r2SCAN+rVV10 predicts that the reaction O-SiH2(NHtBu)* + MeOH → O-SiH2(OMe)* + tBuNH2 (co-reactant's ligand exchange; following O-H* + SiH2(NHtBu)2 → O-SiH2(NHtBu)* + tBuNH2; the grafted Si is bonded to one O of the surface) on hydroxylated α-cristobalite SiO2(101) (single silanols, 4.9 OH/nm²) (calculated in a cell of 1.63 square nanometers) (remark: the saddle covers only part of the step; charges from the smooth valence density) has a q_Bader(reacting Si) at the TS of 2.92 e and a q_Bader(reacting N) at the TS of -1.47 e.